First-principles data

Task: estimate the DFT-PBEsol result for randomly distributed substitutional Zn on Ta sites in Ta in Im-3m, #229 (12.0 per 100 lattice sites).
Answer: typical dNN(Zn–Zn) 3.13 Å, typical nearest-neighbor distance from Zn to Ta 2.78 Å and typical dNN(Ta–Ta) 2.78 Å